DFT results

Formula & System & Method & Remark & Result \\
\hline
reaction Al(Me-amd)(CH3)* → Al(Me-amd)* + CH3* on Al-terminated NiAl(100) & Me-amd: N,N'-dimethylacetamidinate & RPBE//rev-vdW-DF2 & this method puts whole depositions too far uphill & reaction energy (each species adsorbed separately) 0.14 eV \\
bare Ta(110) surface & reaction Et* → CH2=CH2* + H* (ligand's decomposition on a metal; following C2H6 → Et* + H), A = 1.23 nm² per surface cell & r2SCAN+rVV10 & not checked against measurements & reaction energy -0.57 eV; reaction energy (to the product, at the best site found) -1.20 eV \\
elementary step CHCHCHCHCHO* + * → CHCHCHCHCO* + H* on Pt(111) & - & RPBE//rev-vdW-DF2 & not checked against measurements & reaction energy (each species adsorbed separately) -0.37 eV \\
reaction Ir(EtCp)* + O* → Ir(cyclo[C(CH2CH2)CHCHCHCH])* + OH* on Ir(100) & - & optB88-vdW//rev-vdW-DF2 & this method puts whole depositions too far uphill; an adsorbate's ring lies on the surface, and has nearly left its metal & reaction energy (each species adsorbed separately) -0.40 eV \\
ALD surface step H$_2$* + I* → HI* + H* on Mo(321) with 6.3 nm⁻² of preadsorbed I & in-plane cell area 1.11 nm² & rev-vdW-DF2 & not checked against measurements; an adsorbed state may be short-lived & reaction energy (each species adsorbed separately) 0.70 eV \\
the reaction Al(N(CH3)2)2* → Al(N(CH3)2)* + N(CH3)2* on Al/Cu-terminated θ-CuAl2(101) & - & r2SCAN+rVV10//rev-vdW-DF2 & this method puts whole depositions too far uphill & reaction energy (each species adsorbed separately) -0.28 eV \\
Rh(111) + 1.0 F nm⁻² (terrace) & etch step *RhF3 + *F → RhF4(g) (the Rh is an adatom, and takes F from the terrace), surface area of 0.99 nm² per cell & r2SCAN+rVV10 & not checked against measurements; r2SCAN+rVV10's magnetism here may be an artefact; the initial surface has a lower form & reaction energy (to the adsorbed products, before desorption) -0.32 eV; reaction energy (to the adsorbed product in its lowest form found) -0.55 eV \\
the reaction AlCl4* → AlCl3* + Cl* on Al/Cu-terminated η2-CuAl(001) (axes b < c < a) & - & RPBE//rev-vdW-DF2 & this method puts whole depositions too far uphill & reaction energy (each species adsorbed separately) -0.59 eV \\
amorphous SiOCN containing 11 atomic percent hydrogen (modeled as Si$_{40}$O$_{40}$N$_{18}$C$_{10}$H$_{14}$) & reaction Si-O + HBr → Si-Br + H-O of one molecule with one Si-O bond, mean value for 3 representative bonds & PBE0-D3(BJ) on r2SCAN+rVV10 geometries & the same calculation in r2SCAN+rVV10 missed its lab check on reaction energies; the glass is a bond-switching model; many such bonds gave no path; at some sites the attacked bond doesn't fully break & reaction energy (from the free gas and the empty glass, negative if favourable) 1.49 eV \\
HI_ads → H_ads + I_ads on Ni$_2$Al$_3$(10$\bar{1}$1), Al-terminated & - & r2SCAN+rVV10//rev-vdW-DF2 & not checked against measurements & reaction energy (each species adsorbed separately) -2.44 eV \\
the reaction Zr(C2H5)I3* + H* → ZrI3* + C2H6* on Al-terminated D023-ZrAl3(110) & - & r2SCAN+rVV10//rev-vdW-DF2 & this method puts whole depositions too far uphill & reaction energy (each species adsorbed separately) 0.16 eV \\
the reaction AlH2(CH3)* → AlH2* + CH3* on Al/Ru-terminated RuAl(110) & - & RPBE//rev-vdW-DF2 & this method puts whole depositions too far uphill; a bond is so stretched that an adsorbate may be little more than its pieces & reaction energy (each species adsorbed separately) 1.12 eV \\
CH$_3$CH$_2$OH(ads) → CH$_2$CH$_2$OH(ads) + H(ads) on Me-amd-precovered (3.1 nm⁻²) Ru(0001) & 1.59 nm² cell, Me-amd: N,N'-dimethylacetamidinate & rev-vdW-DF2 & not checked against measurements & reaction energy (each species adsorbed separately) 0.49 eV \\
loss of one H atom from adsorbed CNH$_2$ to the surface, forming CNH* and H*, on Si-terminated Mo$_5$Si$_3$(110) & - & optB88-vdW//rev-vdW-DF2 & not checked against measurements & reaction energy (each species adsorbed separately) 0.38 eV \\
the reaction W(CH3)Br4* → WBr4* + CH3* on W(110) & - & optB88-vdW//rev-vdW-DF2 & this method puts whole depositions too far uphill & reaction energy (each species adsorbed separately) -0.84 eV \\
F/Ge(100)-(2×1) with F-Ge-Ge-F dimers & etch step (*Ge)GeF3 + H2O(g) → *GeH + GeF3(OH)(g) (H2O breaking the last Ge-Ge back bond; once the site has reacted with 2 F2), simulation cell of 1.28 nm² & rev-vdW-DF2//r2SCAN+rVV10 & not checked against measurements; may include the relief of strain in an etched pit; other bonds change too & reaction energy (from the separated reactants to the separated products) 0.54 eV; reaction energy (from the separated reactants to the adsorbed products, before desorption) -0.05 eV; desorption energy of the gaseous product 0.59 eV \\